Simulation summary

Crystal & Space group & System & Method & Remark & Result \\
\hline
Σ31 (51-60)[0001] symmetric tilt grain boundary in hcp Ru & - & - & r²SCAN & a lower structure may exist & minimum Ru-Ru internuclear distance 2.38 Å \\
Ru4Si3 & Pnma & - & rev-vdW-DF2 & - & closest Ru–Ru separation 2.651 Å; shortest ruthenium-silicon distance 2.399 Å; closest Si–Si separation 2.795 Å \\
RuAl & Pm-3m & in tension along [100], other stresses relaxed & r²SCAN & - & shortest Ru–Ru bond length at peak stress among bonds present in the unstrained crystal 2.85 Å; maximum Ru-Ru distance at maximum stress among pairs that are neighbors at zero strain 3.47 Å; shortest Al–Al bond length at peak stress among bonds present in the unstrained crystal 2.85 Å; maximum Al-Al distance at maximum stress among pairs that are neighbors at zero strain 3.47 Å; d_min(Ru–Al) at peak stress (neighbor pairs of the unstrained lattice) 2.66 Å; max. Ru-Al interatomic distance at max. stress (zero-strain neighbor list) 2.66 Å \\